DFT results

HSE06 on r2SCAN geometries run on amorphous-phase InGaZnO₄, O atom (bonded to 2 Ga and 2 Zn; 2.82 Å from the defect) at interstitial H (charge +1; as a hydroxyl; nearest metals Ga at 2.5 Å, Zn at 2.5 Å, Zn at 2.7 Å, Ga at 2.7 Å and Ga at 2.8 Å) (remark: such values missed their lab check; a learned potential made the glass; includes a lasting rearrangement of the glass) finished: ¹⁷O quadrupolar coupling constant C_Q = 4.44 MHz